Computed values

hexagonal cobalt metal (space group P63/mmc, No. 194), freestanding 1.19-nm-thick (0001)-oriented thin film, 6 atomic layers thick, [11-20] transport at 300 K, states projected onto atom-centered spheres
functional: GGA-PBEsol
remark: a lower magnetic state may have been missed
G_layer/G_total (ballistic, layer 1 from the top): 18.6 %
G_layer/G_total (ballistic, layer 2 from the top): 14.3 %
G_layer/G_total (ballistic, layer 3 from the top): 17.2 %

dissociative electron capture by gaseous Y(OH)3 to form the Y(OH)2⁻ anion and neutral OH
functional: CCSD(T)//ωB97X-D3(BJ)
remark: not checked against measurements
thermochemical threshold at 0 K: 4.43 eV

P42/nmc-phase ZrO2 whose cation sites are 3.12% Co and whose O sites are 1.56% vacant, the vacancies compensating the dopant, cell and ions relaxed to zero stress, single Zr31CoO63 SQS cell
functional: r²SCAN
remark: not checked against measurements
one third of the trace of the optical dielectric tensor: 5.06

alpha-quartz SiO2 (space group P3221), B on Si's site next to interstitial Cu, charge +1, spin 1/2, about C1 symmetry, nucleus: Si with 4 O at 1.58 to 1.65 Å, 2.78 Å from the atom with the most spin
functional: r2SCAN on HSE06 geometries
atomic spin population (Voronoi partitioning): 0.001 electrons

gas-phase dissociative electron attachment e⁻ + TiCp(OMe)3 → TiCp(OMe)2 + OCH3⁻
functional: r2SCAN-D4//ωB97X-D3(BJ)
remark: not checked against measurements
thermochemical threshold at 0 K: 2.25 eV

elementary step CH3C(O)O* + O* → CH2C(O)O* + OH* on Ru(0001)
functional: harmonic transition-state theory on rev-vdW-DF2
remark: this method missed its lab check on barriers; the barrier may be too low, as DFT didn't follow the whole path
200 °C forward rate constant per site at unit coverages, log10(k/s⁻¹): -7.0
300 °C forward rate constant per site at unit coverages, log10(k/s⁻¹): -3.6
400 °C forward rate constant per site at unit coverages, log10(k/s⁻¹): -1.1
log10 of the reverse reaction rate per site in s⁻¹ at unit coverages and 300 °C: 3.8

cubic aluminium arsenide (space group F-43m, No. 216), under uniaxial tension along [111], all other stress components relaxed
functional: r²SCAN
frequency of the softest non-translational phonon mode in a small supercell under 15% tensile strain (negative values denote imaginary modes): 2.59 THz

gas-phase dissociative electron attachment e⁻ + ZrCp2Cl → ZrCp2⁻ + Cl
functional: r2SCAN-D4//ωB97X-D3(BJ)
remark: not checked against measurements
thermochemical threshold at 0 K: 4.69 eV

cleavage of the Si–Si bond in the Si cluster model SiH2(SiH3)-SiH3 by HF in water, no further explicit waters, etchant at 1 mol/L, direct path with no adduct
functional: PBE0-D3(BJ)/SMD//B3LYP-D4
remark: this method missed its lab check
Gibbs free energy barrier at 25 °C (largest rise from the reactants or any preceding minimum): 188.5 kJ/mol
log10 k (Eyring, per bond, k in s⁻¹, 25 °C, 1 M etchant): -20.2

Si vacancy (V_Si) near the interface of a coherent Si0.75Ge0.25 film on Si(001), Si side of interface 1, 3.4 Å in, site bound to 4 Si
functional: HISS
remark: one site in one model; the same calculation in HSE06 missed its lab check
E(-1/-2) − EV, with EV of Si0.75Ge0.25: 0.93 eV

TiN (space group Fm-3m), free-standing 1.1 nm thick (111) film, 9 atomic layers, both faces Ti-terminated, 300 K, current along [10-1]
functional: PBEsol on rescaled r2SCAN geometries
remark: not checked against measurements
ballistic electrical conductance per unit transverse length: 10.3 G₀/nm
ballistic conductance per unit cross-sectional area: 0.727 ×10¹⁵ S/m²
ballistic conductance per unit area normalised by its bulk value: 0.574
fraction of bulk conductivity at the same constant scattering time: 0.208
ratio of majority-spin to total ballistic conductance: 45 %

aqueous-phase Si–O bond scission in the SiO2 cluster model Si(OH)3-OSiH3 by HF in the presence of HCl, explicit solvation by 3 extra waters, 1 molar etchant in preassociated form, associative channel
functional: ωB97M-V/C-PCM//B3LYP-D4
remark: this method missed its lab check
complexation free energy at 25 °C (reactant complex minus separated reactants): 12.1 kJ/mol
Gibbs free energy difference ΔG at 25 °C of transition state 1 (Si-F formation accompanied by H transfer) with respect to the sum of the isolated reactants: 63.8 kJ/mol
Gibbs free energy of the first intermediate (adduct) relative to the separated reactants at 25 °C: 37.5 kJ/mol
relative Gibbs energy of TS2 (hydrogen transfer, 25 °C, separated reactants as zero): 44.7 kJ/mol
Gibbs energy ΔG of the 2nd intermediate (addition complex) relative to the infinitely separated reactants at 25 °C: 28.5 kJ/mol
relative free energy of the product complex (PC) at 25 °C, with the sum of the isolated reactants set to zero: 5.2 kJ/mol